Computed values

## Mg6AuBi2 in P-62m, neutral v_Mg center (10-fold site), supercell size: 27 atoms
DFT (PBEsol) results
N(E) within ~0.4 eV of EF: 0.353 states/eV per atom

## Zr2Sc4CoBi2 in Amm2
r2SCAN meta-GGA results
N(E) within ~0.4 eV of EF: 0.890 states/eV per atom

## Ti6IrPd in Pm-3, Ag_Ir center, 1 of 4 replaced
SG4 results
N(E) within ~0.4 eV of EF: 1.328 states/eV per atom

## W2Ir9Pd in P4/mmm
HSE06 hybrid DFT results
N(E) within ~0.4 eV of EF: 0.440 states/eV per atom

## Ca2Pd2Cu in C2/m, Pt_Pd center, 1 of 12 replaced
r2SCAN meta-GGA results
N(E) within ~0.4 eV of EF: 0.337 states/eV per atom

## Sr2Pt3PdAl4 in P-4m2, neutral Pt_Al center (site 2 of 3), supercell size: 30 atoms
vdW-DF2 results
N(E) within ~0.4 eV of EF: 0.455 states/eV per atom

## Nb4SeS11 in Pm
r2SCAN+rVV10 results
N(E) within ~0.4 eV of EF: 0.224 states/eV per atom

## Ti2ZnN in P63/mmc
DFT-LDA results
N(E) within ~0.4 eV of EF: 0.561 states/eV per atom

## Au2InAl3 in P-4m2, neutral Au-on-In antisite, 24-atom cell
HSE06 hybrid DFT results
N(E) within ~0.4 eV of EF: 0.277 states/eV per atom

## BaTiBi3 in P63/mmc, Sr substituting for Ba, 1 in 6
r2SCAN meta-GGA results
N(E) within ~0.4 eV of EF: 0.585 states/eV per atom

## Ag14GaGe in Amm2, neutral Ga_i center, supercell size: 32 atoms
DFT (PBEsol) results
N(E) within ~0.4 eV of EF: 0.250 states/eV per atom

## 4Ha-TaSe2, Y_Ta center (site 3 of 3), 25% Y-doped
HSE06+D3(BJ) results
N(E) within ~0.4 eV of EF: 0.590 states/eV per atom

## L12 NbIr3
DFT (PBEsol) results
N(E) within ~0.4 eV of EF: 0.427 states/eV per atom

## CrRh3 in Pm-3m
r2SCAN+rVV10 results
N(E) within ~0.4 eV of EF: 0.993 states/eV per atom
spin polarization near the Fermi level: 23.08 %
maximum local spin moment: 2.729 Bohr magnetons

## ZrCuSi2 in P4/nmm, neutral v_Zr center, supercell size: 32 atoms
r2SCAN meta-GGA results
N(E) within ~0.4 eV of EF: 0.366 states/eV per atom

## HfZr2TaN4 in P3m1
r2SCAN meta-GGA results
N(E) within ~0.4 eV of EF: 0.324 states/eV per atom

## TaRu3Si2 in P4/mmm, neutral C_i center, supercell size: 24 atoms
HSE06 hybrid DFT results
N(E) within ~0.4 eV of EF: 0.248 states/eV per atom

## MoP2 in Cmc21, Ni_Mo center, 1 of 12 replaced
HISS results
N(E) within ~0.4 eV of EF: 0.142 states/eV per atom

## W3As5Br in C2/m, small pair separation
r2SCAN meta-GGA results
N(E) within ~0.4 eV of EF: 0.411 states/eV per atom
energy change ΔE on forming the pair from isolated defects: -1.481 eV

## CdI2-type HfTe2, Na_Hf center, 1 of 9 replaced
optPBE-vdW results
N(E) within ~0.4 eV of EF: 0.358 states/eV per atom

## cubic Laves phase LaRh2, Ni_Rh center, 1 of 16 replaced
DFT (PBEsol) results
remark: doubtful: the average over energy may be far from the value at the Fermi level itself, and can even change the other way
N(E) within ~0.4 eV of EF: 0.627 states/eV per atom

## V4InAlC2 in P-6m2, Ga_In center, 1 of 4 replaced
MS-PBEl results
N(E) within ~0.4 eV of EF: 0.594 states/eV per atom

## ZrNi2Ge3 in I4/mmm
DFT-LDA results
N(E) within ~0.4 eV of EF: 0.415 states/eV per atom

## Cr8Ru5 in R-3m
DFT (PBEsol) results
N(E) within ~0.4 eV of EF: 1.014 states/eV per atom
G_Hill: 113.0 GPa
VRH Young's modulus: 300.4 GPa
c11: 461.6 GPa
c12: 218.7 GPa
c13: 198.9 GPa